First-principles data

amorphous InGaZnO4 (cooled at 270 K/ps), O atom (bonded to 2 Ga and 1 Zn; to 2 Ga and 2 Zn without the defect; 3.37 Å from the defect) at an O vacancy (charge +2; the missing O was bonded to 1 In, 1 Ga and 1 Zn; nearest metals Ga at 1.7 Å, Zn at 2.4 Å, In at 2.9 Å, Zn at 3.1 Å and In at 3.6 Å)
functional: r2SCAN
remark: not checked against measurements; a learned potential made the glass; the structure isn't a minimum in HSE06; without the cell's charged background, about 0.2 eV higher per unit of positive charge; with the core hole its sign may differ
ΔE_B(O 1s, initial state) with respect to the pristine-film O average: 0.35 eV
O 1s binding energy shift in the initial-state approximation, relative to the same atom without the defect: -0.48 eV